Compound; System; Functional; Remark; Result
amorphous In-Ga-Zn-O (In:Ga:Zn = 4:2:3); "In atom (bonded to 5 O; to 6 O without the defect; 2.56 Å from the defect) at an O vacancy holding two H (charge +2; as one H on metal and a hydroxyl; the missing O was bonded to 4 In; nearest metals In at 2.1 Å, In at 2.3 Å, In at 2.6 Å, In at 2.6 Å and In at 3.3 Å)"; HSE06 on r2SCAN geometries; "such values missed their lab check, which had only other elements; a learned potential made the glass"; ¹¹⁵In nuclear quadrupole coupling constant (C_Q) 237 MHz
amorphous InGaZnO4 generated with a cooling rate of 270 K/ps; "In atom (bonded to 5 O; 3.55 Å from the defect) at an O vacancy (charge 0; the missing O was bonded to 1 In, 1 Ga and 2 Zn; nearest metals Ga at 1.5 Å, In at 1.9 Å, Zn at 2.2 Å, Zn at 2.5 Å and In at 3.5 Å)"; LAK on r2SCAN geometries; "such values missed their lab check, which had only other elements; a learned potential made the glass"; ¹¹⁵In nuclear quadrupole coupling constant (C_Q) -115 MHz
amorphous In-Ga-Zn-O (In:Ga:Zn = 1:3:2); "In atom (with a share of the trapped electrons; neighbours O at 2.07, 2.11, 2.14 and 2.50 Å; nearest metal Ga at 2.78 Å; 1.57 Å from the defect) at an O vacancy (charge 0; the missing O was bonded to 2 In and 1 Ga; nearest metals In at 1.6 Å, Ga at 1.9 Å, In at 2.0 Å, Ga at 3.2 Å and Ga at 3.2 Å)"; HSE06 on r2SCAN geometries; "such values missed their lab check, which had only other elements; a learned potential made the glass"; "¹¹⁵In nuclear quadrupole coupling constant (C_Q) -182 MHz; asymmetry parameter of the nuclear quadrupole interaction 0.50"
amorphous In-Ga-Zn-O (In:Ga:Zn = 10:1:1); "In atom (with a share of the trapped electrons; neighbours O at 2.16, 2.18 and 2.22 Å; nearest metal In at 2.90 Å; 2.62 Å from the defect) at interstitial H (charge -1; as a hydroxyl; nearest metals In at 2.4 Å, In at 2.5 Å, In at 2.5 Å, In at 2.6 Å and In at 3.1 Å)"; HSE06 on r2SCAN geometries; "such values missed their lab check, which had only other elements; a learned potential made the glass; it may ionize in a larger cell; metals trap two of the electrons, and in HSE06 such forms are almost never as stable as charge +1; includes a lasting rearrangement of the glass"; "¹¹⁵In nuclear quadrupole coupling constant (C_Q) -239 MHz; asymmetry parameter of the nuclear quadrupole interaction 0.77"
amorphous In-Ga-Zn-O (In:Ga:Zn = 1:1:2); "In atom (bonded to 5 O; 3.61 Å from the defect) at interstitial H (charge +1; as a hydroxyl; nearest metals Zn at 2.2 Å, Zn at 2.5 Å, Zn at 2.5 Å, In at 2.7 Å and Zn at 3.1 Å)"; LAK on r2SCAN geometries; "such values missed their lab check, which had only other elements; a learned potential made the glass"; ¹¹⁵In nuclear quadrupole coupling constant (C_Q) 161 MHz
amorphous In-Ga-Zn-O (In:Ga:Zn = 5:1:6); In atom (bonded to 5 O at 2.13 to 2.54 Å), undefected host, quenched structure no. 2; r2SCAN with semicore states; "such values missed their lab check, which had only other elements; a learned potential made the glass"; ¹¹⁵In nuclear quadrupole coupling constant (C_Q) -198 MHz
amorphous In-Ga-Zn-O (In:Ga:Zn = 1:2:1); "In atom (bonded to 5 O; 3.45 Å from the defect) at an O vacancy holding two H (charge 0; as two H on metals; the missing O was bonded to 1 In, 2 Ga and 1 Zn; nearest metals Zn at 1.9 Å, Ga at 2.0 Å, In at 2.2 Å, Ga at 3.0 Å and Ga at 3.2 Å)"; LAK on r2SCAN geometries; "such values missed their lab check, which had only other elements; a learned potential made the glass; includes a lasting rearrangement of the glass; the sign means little, as η is near 1"; ¹¹⁵In nuclear quadrupole coupling constant (C_Q) -286 MHz
amorphous InGaO_x (In/Ga = 1/1); In atom (bonded to 6 O at 2.10 to 2.26 Å), undefected host, quenched structure no. 1; HSE06 on r2SCAN geometries; "such values missed their lab check, which had only other elements; a learned potential made the glass"; ¹¹⁵In nuclear quadrupole coupling constant (C_Q) 226 MHz
amorphous InZnO_x (In/Zn = 1/1); "In atom (bonded to 5 O and 1 H; to 5 O without the defect; 1.94 Å from the defect) at interstitial H (charge -1; as H on metal; nearest metals Zn at 1.6 Å, In at 1.9 Å, Zn at 2.4 Å, Zn at 2.7 Å and In at 2.8 Å)"; LAK on r2SCAN geometries; "such values missed their lab check, which had only other elements; a learned potential made the glass; usually not the lowest form at this charge"; ¹¹⁵In nuclear quadrupole coupling constant (C_Q) 96 MHz
amorphous In-Ga oxide (In:Ga = 3:1); In atom (bonded to 6 O at 2.17 to 2.34 Å), defect-free, quenched sample 2; DFT-r2SCAN; "such values missed their lab check, which had only other elements; a learned potential made the glass"; "¹¹⁵In nuclear quadrupole coupling constant (C_Q) -66 MHz; asymmetry parameter of the nuclear quadrupole interaction 0.83"
amorphous InZnO_x (In/Zn = 1/2); In atom (bonded to 5 O at 2.09 to 2.24 Å), undefected host, quenched structure no. 1; HSE06 on r2SCAN geometries; "such values missed their lab check, which had only other elements; a learned potential made the glass"; ¹¹⁵In nuclear quadrupole coupling constant (C_Q) 230 MHz
amorphous InZnO_x (In/Zn = 5/1); In atom (bonded to 6 O at 2.08 to 2.33 Å), undefected host, quenched structure no. 1; HSE06 on r2SCAN geometries; "such values missed their lab check, which had only other elements; a learned potential made the glass"; ¹¹⁵In nuclear quadrupole coupling constant (C_Q) 182 MHz
amorphous In-Ga-Zn-O (In:Ga:Zn = 4:1:1); "In atom (with a share of the trapped electrons; neighbours O at 2.13, 2.16, 2.18 and 2.23 Å; nearest metal Zn at 3.03 Å; 1.96 Å from the defect) at an O vacancy (charge 0; the missing O was bonded to 3 In and 1 Zn; nearest metals Zn at 1.9 Å, In at 2.0 Å, In at 2.1 Å, In at 2.3 Å and In at 3.7 Å)"; LAK on r2SCAN geometries; "such values missed their lab check, which had only other elements; a learned potential made the glass; it may ionize in a larger cell"; "¹¹⁵In nuclear quadrupole coupling constant (C_Q) 215 MHz; asymmetry parameter of the nuclear quadrupole interaction 0.67"
amorphous In-Ga-Zn-O (In:Ga:Zn = 3:1:2); "In atom (bonded to 6 O; 3.45 Å from the defect) at an O vacancy (charge +2; the missing O was bonded to 1 In, 1 Ga and 2 Zn; nearest metals Zn at 2.3 Å, In at 2.7 Å, Zn at 2.7 Å, Ga at 2.9 Å and Ga at 3.3 Å)"; LAK on r2SCAN geometries; "such values missed their lab check, which had only other elements; a learned potential made the glass"; ¹¹⁵In nuclear quadrupole coupling constant (C_Q) -220 MHz
In2O3 in the amorphous state; In atom (bonded to 6 O at 2.07 to 2.27 Å), undefected host, quenched structure no. 3; DFT-r2SCAN; "such values missed their lab check, which had only other elements; a learned potential made the glass"; "¹¹⁵In nuclear quadrupole coupling constant (C_Q) -147 MHz; asymmetry parameter of the nuclear quadrupole interaction 0.83"
amorphous In-Ga-Zn-O (In:Ga:Zn = 2:1:3); "In atom (neighbours O at 1.99, 2.02, 2.12, 2.18 and 2.56 Å; nearest metal Zn at 3.20 Å; 2.36 Å from the defect) at an O vacancy (charge +2; the missing O was bonded to 1 In, 1 Ga and 2 Zn; nearest metals Zn at 2.1 Å, Zn at 2.1 Å, In at 2.4 Å, Ga at 2.6 Å and In at 3.0 Å)"; DFT-r2SCAN; "such values missed their lab check, which had only other elements; a learned potential made the glass"; "¹¹⁵In nuclear quadrupole coupling constant (C_Q) -433 MHz; asymmetry parameter of the nuclear quadrupole interaction 0.33"
amorphous InZnO_x (In/Zn = 2/1); "In atom (neighbours O at 2.05, 2.15, 2.17 and 2.24 Å; H at 1.92 Å; nearest metal In at 3.11 Å; 1.92 Å from the defect) at an O vacancy holding one H (charge -1; as H on metal; the missing O was bonded to 3 In; nearest metals In at 2.0 Å, In at 2.0 Å, In at 2.2 Å, In at 3.3 Å and In at 3.8 Å)"; LAK on r2SCAN geometries; "such values missed their lab check, which had only other elements; a learned potential made the glass; the structure isn't a minimum in HSE06; it may ionize in a larger cell; metals trap two of the electrons, and in HSE06 such forms are almost never as stable as charge +1; includes a lasting rearrangement of the glass"; "¹¹⁵In nuclear quadrupole coupling constant (C_Q) -182 MHz; asymmetry parameter of the nuclear quadrupole interaction 0.80"
amorphous In-Ga-Zn-O (In:Ga:Zn = 3:1:1); In atom (bonded to 6 O at 2.08 to 2.32 Å), undefected host, quenched structure no. 4; LAK on r2SCAN geometries; "such values missed their lab check, which had only other elements; a learned potential made the glass"; ¹¹⁵In nuclear quadrupole coupling constant (C_Q) 178 MHz
amorphous In-Ga-Zn oxide (In:Ga:Zn = 2:1:1); In atom (bonded to 5 O at 2.07 to 2.26 Å), defect-free, quenched sample 3; DFT-r2SCAN; "such values missed their lab check, which had only other elements; a learned potential made the glass"; "¹¹⁵In nuclear quadrupole coupling constant (C_Q) -71 MHz; asymmetry parameter of the nuclear quadrupole interaction 0.38"
amorphous In-Ga-Zn-O (In:Ga:Zn = 5:1:3); "In atom (bonded to 6 O; to 5 O without the defect; 3.45 Å from the defect) at interstitial H (charge -1; as H on metal; nearest metals In at 1.9 Å, In at 2.1 Å, Ga at 2.2 Å, Zn at 3.0 Å and Zn at 3.1 Å)"; DFT-r2SCAN; "such values missed their lab check, which had only other elements; a learned potential made the glass; usually not the lowest form at this charge"; "¹¹⁵In nuclear quadrupole coupling constant (C_Q) 356 MHz; asymmetry parameter of the nuclear quadrupole interaction 0.27"
amorphous InGaO_x (In/Ga = 2/1); "In atom (bonded to 5 O; 3.10 Å from the defect) at interstitial H (charge +1; as a hydroxyl; nearest metals Ga at 2.5 Å, Ga at 2.6 Å, In at 2.7 Å, In at 2.8 Å and In at 2.9 Å)"; LAK on r2SCAN geometries; "such values missed their lab check, which had only other elements; a learned potential made the glass"; ¹¹⁵In nuclear quadrupole coupling constant (C_Q) -292 MHz
amorphous In-Ga-Zn-O (In:Ga:Zn = 2:2:1); "In atom (bonded to 6 O; 3.94 Å from the defect) at interstitial H (charge -1; as H on metal; nearest metals Zn at 1.9 Å, In at 1.9 Å, In at 2.1 Å, In at 3.2 Å and In at 3.3 Å)"; DFT-r2SCAN; "such values missed their lab check, which had only other elements; a learned potential made the glass; usually not the lowest form at this charge"; "¹¹⁵In nuclear quadrupole coupling constant (C_Q) -103 MHz; asymmetry parameter of the nuclear quadrupole interaction 0.58"
amorphous InZnO_x (In/Zn = 1/3); "In atom (neighbours O at 2.07, 2.22, 2.27, 2.27 and 2.37 Å; H at 1.73 Å; nearest metal Zn at 2.90 Å; 1.73 Å from the defect) at an O vacancy holding one H (charge -1; as H on metal; the missing O was bonded to 3 In and 1 Zn; nearest metals In at 1.7 Å, Zn at 2.0 Å, Zn at 2.2 Å, Zn at 2.7 Å and Zn at 3.0 Å)"; LAK on r2SCAN geometries; "such values missed their lab check, which had only other elements; a learned potential made the glass; it may ionize in a larger cell; metals trap two of the electrons, and in HSE06 such forms are almost never as stable as charge +1"; "¹¹⁵In nuclear quadrupole coupling constant (C_Q) -421 MHz; asymmetry parameter of the nuclear quadrupole interaction 0.07"